Computed values

Q: What does rev-vdW-DF2 give for CH3C(CH3)O on the N/Ti-terminated (100) surface of TiN?
A: The shortest interfacial C–Ti bond, adsorbate C to surface Ti is 2.29 Å, the shortest interfacial O–Ti bond, adsorbate O to surface Ti is 1.84 Å, the intra-adsorbate C–C bond length is 1.52 Å and the C–O bond length in the adsorbate is 1.45 Å.

Q: What does r2SCAN+rVV10 give for pyrrole adsorbed on hydroxylated anatase TiO2(001), with 4.7 terminal OH per nm² (coverage 0.78 per nm², intact) (remark: the real surface's reconstruction is left out)?
A: The closest bonding distance of adsorbate C to surface Ti is 2.78 Å, the shortest donor-H-to-acceptor distance in N-H···O hydrogen bonds from the adsorbate is 2.04 Å, the largest change in d(C–C) from the free to the adsorbed molecule is 0.014 Å and the largest-magnitude change in N-H bond length on adsorption (signed) is 0.011 Å.

Q: What does rev-vdW-DF2 give for CHOH on the Si/Ti-terminated (0001) surface of Ti5Si3 (remark: the program warned about an electronic state)?
A: The shortest interfacial C–Ti bond, adsorbate C to surface Ti is 2.10 Å, the shortest interfacial H–Ti bond, adsorbate H to surface Ti is 2.06 Å, the shortest interfacial O–Ti bond, adsorbate O to surface Ti is 2.10 Å, the C–H bond length in the adsorbate is 1.14 Å, the C–O bond length in the adsorbate is 1.50 Å and the O–H bond length in the adsorbate is 0.98 Å.

Q: What does rev-vdW-DF2 give for CH3CHCH adsorbed on the Al-terminated (110) surface of γ-TiAl?
A: The shortest interfacial C–Ti bond, adsorbate C to surface Ti is 2.18 Å, the shortest interfacial C–Al bond, adsorbate C to surface Al is 2.10 Å, the shortest interfacial H–Ti bond, adsorbate H to surface Ti is 1.89 Å, the longest intra-adsorbate C-H bond length is 1.16 Å and the longest intra-adsorbate C-C bond length is 1.52 Å.

Task: estimate the rev-vdW-DF2 result for CO adsorbed on the Al-terminated Al3Ti(110) surface.
Answer: shortest interfacial C–Ti bond, adsorbate C to surface Ti 2.06 Å and C–O bond length in the adsorbate 1.18 Å

Q: What does rev-vdW-DF2 give for AlMe3 adsorbed on bare C54-TiSi2(001) (coverage 0.64 per nm², intact) (remark: the thin slab distorts; the surface is metastable, as it has a lower form; a bond of the surface opens)?
A: The closest bonding distance of adsorbate C to surface Ti is 2.35 Å.

Q: What does vdW-DF2 give for HfCp(NMe2)3 adsorbed on bare Ti(0001) (coverage 0.84 per nm², intact) (remark: at best metastable, as a reacted form is lower in r2SCAN+rVV10)?
A: The closest bonding distance of adsorbate C to surface Ti is 2.14 Å.